rhombohedral HfSn2S6 (space group R-3, no. 148) by r2SCAN+D3(BJ) -> ΔE_f -0.96 eV/atom
tetragonal Cu3MoAs2 (space group P-4m2, no. 115) by MS-B86bl -> ΔE_f 0.00 eV/atom
rhombohedral LuGaCO (space group R-3m, no. 166) by PBEsol -> ΔE_f -1.40 eV/atom
Ru3ZnSiGe (space group I4/mmm) by PET-OMat-S (machine-learned potential) -> ΔE_f -0.28 eV/atom
tetragonal ZrTaRu2 (space group P4/mmm, no. 123) by SevenNet-0 (machine-learned potential) -> ΔE_f -0.52 eV/atom
tetragonal Ag2SbAlSe4 (space group I-4, no. 82) by PBEsol -> ΔE_f -0.27 eV/atom
trigonal YSc2S3 (space group P-3m1, no. 164) by MS1 -> ΔE_f -1.97 eV/atom
Mn2FeSn (space group F-43m) by LDA (remark: doubtful) -> ΔE_f 0.11 eV/atom
orthorhombic Hf6Nb2WIn3 (space group Cmmm, no. 65) by HSE06 -> ΔE_f -0.17 eV/atom
Ba3In4O9 (space group R3) by PBEsol -> ΔE_f -2.05 eV/atom
Ca2MgSe3 (space group P-3m1) by PBEsol -> ΔE_f -1.77 eV/atom
Al2SeS (space group R3m) by PBEsol -> ΔE_f -0.53 eV/atom
K2SeCl4 (space group I4/mmm) by PBEsol -> ΔE_f -1.31 eV/atom
Ba2BN2I (space group R-3m) by r²SCAN -> ΔE_f -1.56 eV/atom
cubic nickel(II) sulfide (space group Fm-3m, no. 225) by PBEsol -> ΔE_f -0.32 eV/atom [experiment: NiS (α): formation enthalpy = -82 kJ/mol, or -0.425 eV/atom]
tetragonal Au2InAl3 (space group P-4m2, no. 115) by MACE-MPA-0 (machine-learned potential) -> ΔE_f -0.33 eV/atom
tetragonal KInS2 (space group I-4m2, no. 119) by PBEsol -> ΔE_f -0.93 eV/atom
Ti6AlSn (space group P4/mmm) by HSE06 (remark: doubtful: it includes the strain energy of another functional's geometry) -> ΔE_f -0.26 eV/atom
RbNa2YCl6 (space group R3) by LDA -> ΔE_f -2.23 eV/atom
monoclinic Ni5PtB6 (space group Cm, no. 8) by HSE06 -> ΔE_f -0.11 eV/atom
tetragonal W2RuNi (space group P4/mmm, no. 123) by PET-OMat-S (machine-learned potential) -> ΔE_f 0.01 eV/atom
rhombohedral Ta2VCo3 (space group R-3m, no. 166) by r2SCAN-L (remark: doubtful: it includes the strain energy of another functional's geometry) -> ΔE_f -0.24 eV/atom
tetragonal Ag2SbAlTe4 (space group I-4, no. 82) by PBEsol -> ΔE_f -0.08 eV/atom
Mg2PdO4 (space group Cmmm) by RPA@r2SCAN -> ΔE_f -1.96 eV/atom